Computed values

1. Ag2ZnSiO4 in Pc, No. 7, biaxially strained by -1.6% in the (001) plane: r²SCAN electron effective mass m* 0.34 mₑ
2. InAl2As3 in Cc, No. 9: HSE lowest photon energy hν with α ≥ 10 μm⁻¹ 3.051 eV, reflectance (589 nm) 28.40 %, refractive index at 589 nm 3.282, 589 nm extinction coefficient 0.018, refractive index at 193 nm 1.834, 193 nm extinction coefficient 2.808
3. NbSi7C8 in P3m1, No. 156: revTPSS reflectance (589 nm) 30.67 %, refractive index at 589 nm 3.441, 589 nm extinction coefficient 0.364, refractive index at 193 nm 3.488, 193 nm extinction coefficient 1.754
4. Tl2CuMnCl6 in C2/m, spins parallel: r²SCAN volume 23.5 Å³ per atom